Q: What does PBE0-D3(BJ) on r²SCAN+rVV10 geometries give for the reaction Si-O + HF → Si-F + H-O of one molecule with one Si-O bond in organosilicate glass (SiCOH) with 25% of its bridges as Si-CH2-Si (Si32C16O48H32 model) (mean over 3 typical bonds) (remark: barely checked against measurements; the glass is a bond-switching model; probably about 0.2 eV too low, to judge by coupled cluster on molecules)?
A: The transition-state energy (relative to the free gas and the empty glass) is 1.15 eV and the activation barrier (from the molecule's lowest state beside the bond) is 1.56 eV.

Task: estimate the r²SCAN result for an O atom (bonded to 1 In and 3 Zn at 1.99 to 2.13 Å) in melt-quenched amorphous InGaZnO4 (quench rate 3 K/ps) (defect-free, quenched sample 7) (remark: such values missed their lab check; a learned potential made the glass).
Answer: quadrupole coupling C_Q of ¹⁷O 2.49 MHz and field-gradient asymmetry η 0.85

Task: estimate the r²SCAN result for a Ga atom (bonded to 5 O; 3.58 Å from the defect) at an O vacancy (charge 0; the missing O was bonded to 1 Ga and 3 Zn; nearest metals Zn at 1.4 Å, Ga at 1.6 Å, Zn at 2.0 Å, Zn at 2.0 Å and Ga at 3.1 Å) in amorphous indium gallium zinc oxide with an atomic ratio of In:Ga:Zn = 1:3:2 (remark: such values missed their lab check; a learned potential made the glass).
Answer: quadrupole coupling C_Q of ⁷¹Ga 24.7 MHz and field-gradient asymmetry η 0.26

Q: What does optB88-vdW//rev-vdW-DF2 give for Ni2Si(110) surface (Pnma, #62) (outer planes as cut: Ni/Si/Si/Ni at depths of 0.0/0.1/0.4/0.5 Å, axes: 5.0 × 3.7 × 7.0 Å) (remark: not checked against measurements)?
A: The work function is 5.0 eV.
As measured, Ni2Si (Pnma) has a work function of 4.79 eV (polycrystal).